Calculated properties

DD-RSH-CAM run on Al7BN8 in Cm, Co interstitial defect, ordered alloy finished: closest cobalt–nitrogen distance, charge state +2 = 2.03 Å, closest cobalt–nitrogen distance, charge state +1 = 1.91 Å, closest cobalt–boron distance, charge state 0 = 1.85 Å